DFT results

formula  case  method  remark  result
amorphous In-Ga-Zn oxide (In:Ga:Zn = 4:2:3)  O atom (neighbours In at 2.05 Å (which has 5 O), In at 2.06 Å (5 O), In at 2.14 Å (5 O); 2.54 Å from the defect) at an O vacancy with one H 3.5 Å away (charge -1; as H on metal; the missing O was bonded to 3 In and 1 Zn; the metals nearest to the vacant site are In at 1.9 Å, In at 2.2 Å, In at 2.2 Å, In at 2.4 Å and Zn at 2.9 Å)  HSE06 on r2SCAN geometries  such values missed their lab check; a learned potential made the glass; it may ionize in a larger cell; metals trap two of the electrons, and in HSE06 such forms are almost never as stable as charge +1  ¹⁷O NMR quadrupolar coupling parameter C_Q 3.23 MHz; EFG asymmetry parameter η 0.31
bare θ-TaN(0001), ending in Ta  C atom (in C2H5; bonded to 2 H and C, and to 3 Ta of the surface) of reacted EtSH (split into C2H5 (on Ta), S (on Ta) and H (on Ta)), 1.12 nm⁻² coverage  RPBE ΔSCF on r2SCAN+rVV10 geometries  its lab check passed, but had no case like this; the surface is metastable, as it has a lower form; other products may be lower  BE(C 1s) relative to the Fermi edge with single-line experimental calibration 284.77 eV
the reaction WBr5* → WBr4* + Br* on Si-terminated tetragonal WSi2(112) precovered with 5.6 I per nm²  1.24 nm² cell  harmonic transition-state theory on r2SCAN+rVV10//rev-vdW-DF2  the same calculation in rev-vdW-DF2 missed its lab check on clean surfaces' barriers; the surface itself rearranges; the layer has a lower arrangement that the search missed; the layer rearranges into a higher form than its reference, and a lower one may exist; may include a further rebuilding of the surface; may be too fast, as any rise to the separated fragments isn't counted  base-10 logarithm of the forward reaction rate constant in s⁻¹ at 200 °C 9.8; base-10 logarithm of the forward reaction rate constant in s⁻¹ at 300 °C 10.2; base-10 logarithm of the forward reaction rate constant in s⁻¹ at 400 °C 10.5
H transfer to the surface (SiH₂I₂* → SiHI₂* + H*) on the Si-terminated Mo₃Si(110) slab with a preadsorbed Br layer of 7.4 atoms nm⁻²  1.35 nm² of surface per periodic cell  harmonic transition-state theory on RPBE//rev-vdW-DF2  the layer rearranges into a higher form than its reference, and a lower one may exist; an adsorbed state may be short-lived; only an estimate, as no saddle converged  log₁₀(k_−1/s⁻¹), reverse step, per site with θ = 1 for each reacting adsorbate, T = 300 °C 11.1